{"compound": "overlayer of Cl atoms on ε-TaN(10-11) (N termination)", "system": "surface cell area 1.12 nm²", "method": "RPBE//rev-vdW-DF2", "remark": "not checked against measurements", "mean reaction energy per adsorbate for forming the adlayer from Cl₂(g), at 0.9 nm⁻² [eV]": -2.96, "mean reaction energy per adsorbate for forming the adlayer from Cl₂(g), at 3.6 nm⁻² [eV]": -2.95, "mean reaction energy per adsorbate for forming the adlayer from Cl₂(g), at 5.4 nm⁻² [eV]": -2.58, "mean reaction energy per adsorbate for forming the adlayer from Cl₂(g), at 7.1 nm⁻² [eV]": -2.32, "mean reaction energy per adsorbate for forming the adlayer from Cl₂(g), at 8.0 nm⁻² [eV]": -2.10, "mean reaction energy per adsorbate for forming the adlayer from Cl₂(g), at 8.9 nm⁻² [eV]": -1.93}
{"compound": "4H-SiC", "space_group": "P63mc", "system": "Al on Si's site next to interstitial C, 4H polytype, charge 0, spin 1/2, on the quasi-cubic site of Si, about Cs symmetry, nucleus: Si with 4 C at 1.80 to 1.86 Å, 1.8 Å from the atom with the most spin, mean of 2 alike", "method": "DD-PBE0 on HSE06 geometries", "atomic spin population (Voronoi partitioning) [electrons]": 0.052}
{"compound": "gas-phase reaction Zr(NHMe)(NMe2)3 → ZrH(NMe2)3 + HN=CH2", "method": "transition-state theory on r2SCAN-D4//PBE0-D3(BJ)", "remark": "not checked against measurements; the saddle lies below the separated products", "common logarithm of the unimolecular rate coefficient in the high-pressure limit (s⁻¹), 200 °C": -7.3, "common logarithm of the unimolecular rate coefficient in the high-pressure limit (s⁻¹), 300 °C": -3.8, "common logarithm of the unimolecular rate coefficient in the high-pressure limit (s⁻¹), 400 °C": -1.3}
{"compound": "gas-phase dissociative ionization e⁻ + InCl(OMe) → In(OMe) + Cl⁺ + 2 e⁻", "method": "B2GP-PLYP-D3(BJ)//ωB97X-D3(BJ)", "remark": "not checked against measurements", "thermochemical reaction threshold ΔE(0 K) [eV]": 14.80}
{"compound": "bare Rh(111) slab", "system": "C atom (in C2H5Zn; bonded to 3 H and C) of reacted ZnEt2 (split into C2H5Zn (on Rh) and C2H5 (on Rh)), adsorbed at a surface density of 1.01 × 10¹⁴ per cm²", "method": "r2SCAN+rVV10", "remark": "other products may be lower", "shortest C–H bond length [Å]": 1.09, "maximum bond distance r_max(C–H) [Å]": 1.10, "d_C-C [Å]": 1.52, "vertical distance above the highest heavy atom of the adsorbate-free surface [Å]": 4.5}
{"compound": "amorphous In-Ga-Zn oxide (In:Ga:Zn = 1:4:1)", "system": "Ga atom (neighbours O at 1.83, 1.86 and 1.92 Å; H at 1.55 Å; nearest metal Zn at 2.95 Å; 1.55 Å from the defect) at interstitial H (charge -1; as H on metal; nearest metals Ga at 1.6 Å, Ga at 2.9 Å, Ga at 3.1 Å, In at 3.2 Å and In at 3.2 Å)", "method": "r2SCAN ΔSCF", "remark": "not checked against measurements; a learned potential made the glass; usually not the lowest form at this charge; includes a lasting rearrangement of the glass; without the cell's charged background, about 0.2 eV higher per unit of positive charge", "ΔEB(Ga 2p) with respect to the pristine-film Ga average [eV]": -0.42}
{"compound": "Si", "system": "Zn–F complex (Zn_Si–Fᵢ), charge 0, spin 1/2, about Cs symmetry, nucleus: Si with 4 Si at 2.35 to 2.36 Å, 6.09 Å from the atom with the most spin, mean of 2 alike", "method": "r2SCAN on HSE06 geometries", "remark": "the isotropic part lacks core polarization", "Si-29 contact hyperfine constant [MHz]": -11.6, "A_dip(²⁹Si) (A∥ = A_iso + 2A_dip) [MHz]": -3.58}
{"compound": "In-Ga-Zn oxide (amorphous, 3:1:1 metal atomic ratio)", "system": "In atom (neighbours O at 2.08, 2.14, 2.21, 2.23, 2.26 and 2.35 Å; nearest metal Zn at 3.11 Å; 5.01 Å from the defect) at an O vacancy holding one H (charge 0; as H on metal; the missing O was bonded to 4 In; nearest metals In at 2.1 Å, In at 2.1 Å, In at 2.6 Å, In at 2.6 Å and In at 2.9 Å)", "method": "HSE06 on r2SCAN geometries", "remark": "not checked against measurements; a learned potential made the glass; it may ionize in a larger cell; this method's Ga and In couplings were 30 to 70% too small in two measured radicals; the isotropic part lacks core polarization; this form is never the stable one in HSE06", "¹¹⁵In Fermi contact hyperfine coupling [MHz]": 137, "principal value of A(¹¹⁵In) with the smallest magnitude [MHz]": 135, "intermediate-magnitude principal value of the ¹¹⁵In hyperfine tensor [MHz]": 135, "¹¹⁵In A-tensor principal value (largest by absolute value) [MHz]": 142}
{"compound": "Al₂AsSb", "space_group": "P-4m2", "system": "Mg in an interstitial position (Mgᵢ), chemically ordered alloy, elemental reservoirs (Δμi = 0 for all species)", "method": "r2SCAN+rVV10 with HSE06 band edges", "remark": "a lower state may be missing; not checked against measurements", "formation energy for EF in the middle of the band gap [eV]": 0.70, "defect charge state q (EF at midgap) [e]": 2}
{"compound": "intermediate of the aqueous Si(OH)₂F-OSiH₃ + OH⁻ reaction (Si–O cleavage, SiO₂ cluster model)", "system": "2 further explicit waters, etchant at 1 mol/L, associative path; at this point: adduct", "method": "B3LYP-D4/C-PCM", "r(Si–O_leaving) [Å]": 1.745}
{"compound": "low-cristobalite SiO₂(101) carrying 4.9 single (non-geminal) silanols per nm²", "system": "reaction O-H* + MoO2Cl2 → O-MoO2Cl* + HCl at a full inhibitor layer of (dimethylamino)trimethylsilane (bound by SiMe3(NMe2) + H* → SiC3H9* + C2H7N; 2.5 per nm²), less one molecule per cell,, 1.63 nm² slab cell, gas phase at 10 Pa", "method": "transition-state theory on HSE06-D3(BJ)//r2SCAN+rVV10", "remark": "not checked against measurements; with estimated vibrations", "Arrhenius activation energy referenced to the adsorbed state at 400 °C [eV]": 0.85, "base-10 logarithm of the unimolecular rate constant from the adsorbed state in s⁻¹ at 400 °C": 6.8, "decadic logarithm of the reverse reaction rate constant, k in s⁻¹, at 400 °C": 10.2, "log10 of the reactive sticking coefficient at 400 °C": -5.1}
{"compound": "dissociation of gaseous CH₃CHFCH₃⁺ into CH₃CFCH₃ and H⁺", "system": "parent molecule: 2-fluoropropane", "method": "ωB97M-V//ωB97X-D3(BJ)", "remark": "not checked against measurements", "0 K dissociation energy [eV]": 6.80}
{"compound": "thermal ALD of NiSi2 on Si-terminated NiSi2(111) from Ni(tmeda)Cl2, then SiH3N(CH3)2", "system": "doses: 10 Pa for 2 s then 100 Pa for 10 s, with 5 s purges, tmeda: tetramethylethylenediamine", "method": "a mean-field microkinetic model on r2SCAN+rVV10//rev-vdW-DF2 (worse than guessing on published processes)", "remark": "this model missed its lab check; growth from the precursor alone may be false; the model has no sink for the precursor's carbon, so any that stays limits growth; some by-products' volatility is assumed; the precursor may be bound too weakly, as this method favours another spin; saturation is unsure, as dense layers rebuild the surface; self-limited growth", "net number of Ni atoms deposited per unit area per cycle at 200 °C [atoms/nm²]": 2.6, "net number of Si atoms deposited per unit area per cycle at 200 °C [atoms/nm²]": 5.2}
{"compound": "low-density amorphous InGaZnO₄ (4.75 g/cm³)", "system": "In atom (bonded to 5 O; 2.88 Å from the defect) at an O vacancy (charge +2; the missing O was bonded to 3 In; nearest metals In at 2.4 Å, In at 2.6 Å, In at 2.9 Å, Zn at 3.1 Å and In at 4.0 Å)", "method": "LAK on r2SCAN geometries", "remark": "such values missed their lab check, which had only other elements; a learned potential made the glass", "QCC C_Q for In-115 [MHz]": 406}
{"compound": "EtNH2 adsorbed on hydroxylated anatase TiO2(001), with 4.7 terminal OH per nm²", "system": "coverage 0.78 per nm², intact", "method": "ωB97M-V//r2SCAN+rVV10", "remark": "not checked against measurements; the real surface's reconstruction is left out; at best metastable, as a reacted form is lower in r2SCAN+rVV10", "adsorbate binding energy Eb (more negative = stronger binding) [eV]": -1.13}
{"compound": "In-Ga-Zn oxide (amorphous, 1:3:6 metal atomic ratio)", "system": "Ga atom (with a share of the trapped electrons; neighbours O at 1.83, 1.83 and 1.93 Å; nearest metal Zn at 2.64 Å; 1.58 Å from the defect) at an O vacancy (charge 0; the missing O was bonded to 1 Ga and 3 Zn; nearest metals Ga at 1.6 Å, Zn at 1.6 Å, Zn at 1.9 Å, Zn at 2.5 Å and Zn at 3.3 Å)", "method": "r2SCAN", "remark": "such values missed their lab check; a learned potential made the glass", "⁷¹Ga quadrupole coupling constant (C_Q) [MHz]": 16.4, "asymmetry parameter η of the electric field gradient tensor": 0.73}
{"compound": "dissociative ionization of gas-phase BOCl₂ by electron impact to give BOCl⁺ + Cl + 2e⁻", "method": "CCSD(T)//ωB97X-D3(BJ)", "remark": "not checked against measurements", "thermochemical reaction threshold ΔE(0 K) [eV]": 13.46}
{"compound": "O vacancy occupied by a single H atom in amorphous In-Ga-Zn-O (In:Ga:Zn = 1:1:4)", "system": "H attached to both Zn (1.57 Å) and In (1.95 Å), 2.34 Å from the closest O, charge state q = 0", "method": "r2SCAN", "remark": "a learned potential made the glass", "QTAIM charge of H [e]": -0.43}
{"compound": "reactant complex of the gas-phase reaction Ru(tmm)(CO)2 + SiH3NHSiH3 → RuH(N(SiH3)2)(tmm)(CO)2", "system": "singlet; second reactant: a molecular model of an imide bridge; surface modeled: silicon nitride; tmm: trimethylenemethane", "method": "ωB97M-V//ωB97X-D3(BJ)", "remark": "not checked against measurements", "H − H(separated reactants) at 298 K [kJ/mol]": -122.2}
{"compound": "Ge", "space_group": "Fd-3m", "system": "B on Ge's site at the coherent twin boundary on (111), charge -1", "method": "r2SCAN (VASP)", "Bader charge on B at the site closest to the fault plane [e]": -0.3, "d_min(B–Ge) at the site closest to the fault plane [Å]": 2.153, "off-site shift Δr(B) at the site closest to the fault [Å]": 0.01, "boron Bader net charge away from the fault (bulk-like site) [e]": -0.3, "shortest B–Ge bond length far from the fault [Å]": 2.155, "B off-site displacement (far from the fault plane) [Å]": 0.00}
{"compound": "monoclinic HfO₂", "system": "Ir in an interstitial position (Irᵢ), N↑ − N↓ equivalent to 1 μB at q = +2 and 0 μB at q = +1", "method": "HISS", "offset ΔQ of the potential energy curve minima for charge states +2 and +1 [amu^½ Å]": 2.51, "largest shift in atomic position between the relaxed +2 and +1 charge states [Å]": 0.16}
{"compound": "single Mo atom on free-standing graphene with a V_C monovacancy, 2% biaxial tensile strain", "method": "RPBE on r2SCAN+rVV10 geometries", "remark": "the same calculation in r2SCAN+rVV10 missed its lab check", "binding energy at the most stable site, relative to the free atom (positive = bound) [eV]": 7.18, "transition-state energy for penetration relative to the free atom [eV]": -3.30, "lowest-energy-site energy with respect to an adatom on the pristine monolayer [eV]": -7.30, "energy of the penetration transition state referenced to the adatom on the pristine sheet [eV]": -3.41}
{"compound": "short-circuited TiC(111)/Al₀.₆₇Sc₀.₃₃N(0001)/TiC(111) capacitor with a wurtzite film and Ti-terminated electrodes", "system": "8 cation planes in the film, cation-ordered with zigzag chains of the minority species, lattice mismatch taken up by straining the rock-salt TiC, sharp-interface monodomain model", "method": "PBEsol on r2SCAN+rVV10 geometries", "remark": "the same calculation in r2SCAN+rVV10 missed its lab check; the electrode is strained by up to 7.1%; a band edge is near the Fermi level in r2SCAN+rVV10, so carriers may spill into the film; includes any change in the interface's bonding", "n-type Schottky barrier for P away from the electrode relative to P toward it [eV]": 0.37}
{"compound": "gas-phase reaction Ga(NEtMe) → GaH + MeN=CHMe", "method": "ωB97M(2)//PBE0-D3(BJ)", "remark": "not checked against measurements; the saddle lies below the separated products", "one-step enthalpic barrier at 298 K [kJ/mol]": 138.5}
{"compound": "a 4-layer stack of WSe2 in AbA BcB AbA BaB stacking", "system": "sites lettered from the bottom, anions in capitals", "method": "HSE06 on r2SCAN+rVV10 geometries", "remark": "not checked against measurements", "Ev(Γ) vs. top-surface vacuum level [eV]": -5.241, "layer 1 contribution to the VBM (layers counted from the bottom) [%]": 12, "layer 2 contribution to the VBM (layers counted from the bottom) [%]": 45, "layer 3 contribution to the VBM (layers counted from the bottom) [%]": 36, "layer 4 contribution to the VBM (layers counted from the bottom) [%]": 8, "conduction band minimum at 0.53 of the way along Γ–K relative to the top vacuum level [eV]": -3.569}
{"compound": "the gas-phase dissociative ionization e⁻ + (CH2SiH3)2 → CH2SiH3⁺ (rearranged) + CH2SiH3 + 2 e⁻", "system": "parent molecule: 1,4-disilabutane", "method": "CCSD(T)//ωB97X-D3(BJ)", "remark": "not checked against measurements", "thermochemical reaction threshold ΔE(0 K) [eV]": 10.51}
{"compound": "Ag", "space_group": "Fm-3m", "system": "free-standing [100] nanowire (d = 0.57 nm), temperature 300 K, axial current flow, 6 atoms in the 1D unit cell", "method": "PBEsol + non-self-consistent spin-orbit coupling on rescaled r2SCAN geometries", "remark": "not checked against measurements; very sensitive to the Fermi level", "ballistic Landauer conductance at μ − EF = -0.2 eV [G₀]": 1.40, "ballistic Landauer conductance at μ − EF = -0.1 eV [G₀]": 1.08, "ballistic Landauer conductance at μ − EF = +0.1 eV [G₀]": 2.97, "ballistic Landauer conductance at μ − EF = +0.2 eV [G₀]": 3.00}
{"compound": "alpha-Al₂O₃", "system": "As-on-Al substitution (As_Al), charge -3, spin 1/2, about C1 symmetry, nucleus: O with 4 Al at 1.82 to 2.02 Å, 2.82 Å from the atom with the most spin", "method": "DD-PBE0 on HSE06 geometries", "remark": "this charge is never the stable one", "isotropic part of the ¹⁷O hyperfine tensor [MHz]": -29.9, "¹⁷O anisotropic HFCC A_aniso (A∥ = A_iso + 2A_aniso) [MHz]": -5.08, "electric quadrupole interaction constant eQV_zz/h of O-17 [MHz]": 3.00, "atomic spin population (Voronoi partitioning) [electrons]": 0.037}
{"compound": "loss of one O atom from adsorbed CH₃O to the surface, forming CH₃* and O*, on Si-terminated CoSi₂(111)", "method": "optB88-vdW//rev-vdW-DF2", "remark": "not checked against measurements", "energy of reaction with all species adsorbed separately [eV]": -0.34}
{"compound": "phosphorus-doped SiGe (F-43m) with a dopant concentration of 2.2×10²⁰ atoms/cm³ (0.926% of the silicon replaced)", "system": "ordered alloy, periodic dopants in charge state q = 0, undoped lattice parameters from r2SCAN, w/o SOC", "method": "r2SCAN", "remark": "the same calculation in HSE06 missed its lab check", "calculated change in Eg with doping (host-like valence edge to host-like conduction edge) [eV]": -0.007}
{"compound": "cubic O₃Y₂", "space_group": "Ia-3", "system": "B in an interstitial position (Bᵢ), in the lowest-energy configuration along its migration path", "method": "PBEsol", "remark": "a rival form or path lies close; not checked against measurements", "lowest principal value of the force dipole tensor at defect charge q = +3, Fermi level at the top of the valence band (positive when it dilates the crystal) [eV]": 7.8, "intermediate principal value of the elastic dipole tensor (positive = expansive) for charge state +3, Fermi level at the VBM [eV]": 11.6, "largest elastic dipole eigenvalue at charge +3, Fermi energy at the valence-band maximum (positive if the lattice expands) [eV]": 14.0}
{"compound": "5-layer stack of BN in Ab Ca Ab Bc Cb stacking", "system": "site order: bottom to top, uppercase = anion", "method": "rev-vdW-DF2 with spin-orbit coupling", "remark": "not checked against measurements", "vacuum-aligned CBM at M (top-side vacuum reference) [eV]": -1.746, "layer-projected weight of the conduction band minimum (CBM) on layer 1 from the bottom [%]": 1, "layer-projected weight of the conduction band minimum (CBM) on layer 2 from the bottom [%]": 6, "layer-projected weight of the conduction band minimum (CBM) on layer 3 from the bottom [%]": 20, "layer-projected weight of the conduction band minimum (CBM) on layer 4 from the bottom [%]": 47, "layer-projected weight of the conduction band minimum (CBM) on layer 5 from the bottom [%]": 27}